DFT results

Formula & Symmetry & Case & Theory & Remark & Result \\
\hline
OH-terminated α-cristobalite SiO2(101) with 4.9 single Si-OH groups per nm² & - & band of the torsion of OH bonded to Si (one mode per cell) at the reacting site after the step O-HfCl(OH)2* + H2O → O-Hf(OH)3* + HCl (earlier: HfCl4 binds at O-H and loses Cl as HCl, then H2O replaces the grafted group's Cl with OH, releasing HCl (twice)), 1.6 nm² cell & rev-vdW-DF2 & such values missed their lab check in r2SCAN+rVV10; the product may have lower forms & harmonic vibrational frequency 798 cm⁻¹ \\
zinc-blende AlAs & - & H_{i}-V_{Al} associate, charge -2, C3v symmetry, local vibrational mode: the highest of 2, mainly a stretch of As-H & HSE06 at r2SCAN's lattice & - & ω_harm (64-site cell, 1 k-point) 2181 cm⁻¹ \\
bare Mo(110) & - & band of the antisymmetric W-C stretch of C bonded to O and W (one mode per cell) at the reacting site after the step W(CO)6 → W(CO)5* + CO*, 1.1 nm² cell & DFT (PBEsol) & such values missed their lab check in r2SCAN+rVV10; the product may have lower forms & harmonic vibrational frequency 417 cm⁻¹ \\
2H-MoS2 & - & C_{S}-C_{S} associate, 2H polytype, at the measured lattice, charge -2, D3h symmetry, local vibrational mode: the highest of 4, shared by the defect's C and C & DFT (PBEsol) & - & harmonic frequency 727 cm⁻¹ \\
hydroxylated monoclinic HfO2(-111), with 2.3 terminal OH and 2.3 bridging OH per nm² & - & band of the skeletal bend at Mo bonded to three Cl and three O (mixed with the skeletal bend at Hf bonded to Cl and six O; one mode per cell) at the reacting site after the step O-H* + MoOCl4 → O-MoOCl3* + HCl, 1.3 nm² cell & r2SCAN+rVV10 & such values missed their lab check in r2SCAN+rVV10; other bonds also changed, which the equation doesn't show; the product may have lower forms & harmonic vibrational frequency 372 cm⁻¹; harmonic frequency with H replaced by D 371 cm⁻¹ \\
amorphous InGaZnO4 slab bearing 6.9 OH per square nanometer of surface & - & gain peak (mostly the O-H stretch of OH bonded to two Zn) in the infrared difference spectrum (after less before, reacting groups only, field normal to the surface, 20 cm-1 line width) of the step O-H* + O-AlMe2* → (O)2AlMe* + CH4 (earlier: AlMe3 monomer binds at O-H and loses Me as CH4), 1.2 nm² cell & r2SCAN+rVV10 & such values missed their lab check in r2SCAN+rVV10; one small patch, and a learned potential made the glass; noisy force constants; the product may have lower forms & harmonic vibrational frequency 3735 cm⁻¹ \\
hydroxylated α-Al2O3(0001), with 15.3 bridging OH per nm² & - & band of the bend of OH bonded to two Al (the 4th highest in wavenumber of 4 such; one mode per cell) at the reacting site before the step Ru(chd)(CO)3 → Ru(chd)(CO)2* + CO (chd = 1,3-cyclohexadiene), 1.4 nm² cell & rev-vdW-DF2 & such values missed their lab check in r2SCAN+rVV10; less sure, as it couples to atoms that were held & harmonic vibrational frequency 749 cm⁻¹ \\
clean Si(001)-(2×1) surface & - & band of the Ge-C stretch of CH3 bonded to Ge (mixed with the twist of GeH2 bonded to C and Si; 2 modes per cell) at the reacting site after the step GeH3CH3(g) → GeH2CH3* + H* (at the two atoms of one dimer (bare Si and bare Si)), 2.4 nm² cell & r2SCAN+rVV10 & the product may have lower forms & intensity-weighted mean harmonic frequency 589 cm⁻¹; harmonic frequency with H replaced by D 491 cm⁻¹ \\
2H-WS2 & P63/mmc, #194 & H_{i}-V_{W} associate, 2H polytype, at the measured lattice, charge -1, Cs symmetry, local vibrational mode: the 3rd highest of 3, a bend or wag of H across its bond to S & DFT (r2SCAN) & the ground state's spin is unsure & harmonic frequency 686 cm⁻¹; harmonic vibrational frequency of the deuterated defect (H → D) 500 cm⁻¹; harmonic frequency with ³⁴S substituted for ³²S at a site 1.35 Å from the defect's H 685 cm⁻¹ \\
bare Ru(0001) & - & band of the antisymmetric Pt-C stretch of CH3 bonded to Pt (2 modes per cell) at the reacting site after the step Pt(MeCp)Me3 → C9H15Pt* + H* (Pt(MeCp)Me3 dissociates at a C-H bond of the ring's methyl), 1.0 nm² cell & DFT (PBEsol) & such values missed their lab check in r2SCAN+rVV10; the product may have lower forms & intensity-weighted mean harmonic frequency 556 cm⁻¹ \\
zircon (ZrSiO4) & - & H_{i}-F_{O} associate, charge 0, C1 symmetry, local vibrational mode: the 4th highest of 4, a bend or wag of H across its bond to Si, in a phonon gap & DFT (r2SCAN) & its lab check passed, but had no case like this & harmonic frequency 803 cm⁻¹ \\
3C-SiC & F-43m, #216 & C_{Si}-B_{Si} associate, 3C polytype, charge +1, Cs symmetry, local vibrational mode: the 3rd highest of 6, mostly of atoms other than the defect's C and B, in a phonon gap & DFT (r2SCAN) & its lab check passed, but had no case like this; the structure may be metastable in r2SCAN & harmonic frequency 698 cm⁻¹ \\
bare Ir(111) & - & band of the Ir-C stretch of CH2 bonded to C and Ir (one mode per cell) at the reacting site after the step ZnEt2 → ZnEt* + Et*, 1.0 nm² cell & r2SCAN+rVV10 & such values missed their lab check in r2SCAN+rVV10; noisy force constants; the product may have lower forms & harmonic vibrational frequency 481 cm⁻¹; harmonic frequency with H replaced by D 436 cm⁻¹ \\
hexagonal La2O3 & - & N_{O}-Al_{La} associate, charge -1, at a 4-fold site of O, C1 but nearly Cs symmetry, local vibrational mode: the 2nd highest of 4, mainly a stretch of O-Al & DFT (r2SCAN) & its lab check passed, but had no case like this & harmonic frequency 632 cm⁻¹; ¹⁸O-labelled mode wavenumber in the harmonic approximation (label replacing one ¹⁶O at 1.82 Å from the Al of the defect) 613 cm⁻¹ \\
C & Fd-3m & interstitial C next to interstitial C, charge 0, C1 symmetry, local vibrational mode: the 2nd highest of 5 found about its light atoms & RPBE at r2SCAN's lattice & the defect has a further local mode, which wasn't calculated & harmonic frequency 1845 cm⁻¹ \\
hydroxylated (001) surface of monoclinic ZrO2 with 7.5 bridging OH groups per nm² & - & band of the bend of OH bonded to two Zr (the 2nd highest in wavenumber of 4 such; one mode per cell) at the reacting site before the step O-H* + SiMe3(NMe2) → O-SiMe3* + HNMe2, 1.1 nm² cell & rev-vdW-DF2 & such values missed their lab check in r2SCAN+rVV10 & harmonic vibrational frequency 672 cm⁻¹ \\
(2×1)-reconstructed Ge(100) surface with each dimer capped by one SH and one H and all SH on the same side of the row & - & band of the bend of GeH bonded to three Ge (8 modes per cell) at the reacting site after the step S-H* + HfCl4 → S-HfCl3* + HCl, 1.3 nm² cell & r2SCAN+rVV10 & the product may have lower forms & intensity-weighted mean harmonic frequency 556 cm⁻¹; harmonic frequency with H replaced by D 396 cm⁻¹ \\
(0001)-oriented β-Si3N4 with 6.0 NH2 and 6.0 NH surface species per nm² & - & band of the antisymmetric C-H stretch of CH3 bonded to N (the lower in wavenumber of 2 such; 4 modes per cell) at the reacting site before the step N-Hf(NH2)(NMe2)2* + NH3 → N-Hf(NH2)2(NMe2)* + HNMe2 (earlier: Hf(NMe2)4 binds at N-H and loses NMe2 as HNMe2, then NH3 replaces the grafted group's NMe2 with NH2, releasing HNMe2), 1.5 nm² cell & rev-vdW-DF2 & such values missed their lab check in r2SCAN+rVV10 & intensity-weighted mean harmonic frequency 2851 cm⁻¹ \\
wurtzite ZnO & - & Li_{i}-Na_{Zn} associate, charge 0, Cs symmetry, local vibrational mode: the highest of 2 & DFT (r2SCAN) & its lab check passed, but had no case like this; the structure may be metastable in r2SCAN & harmonic frequency 666 cm⁻¹; vibrational frequency in the harmonic approximation with lithium-6 rather than lithium-7 in the defect centre 701 cm⁻¹ \\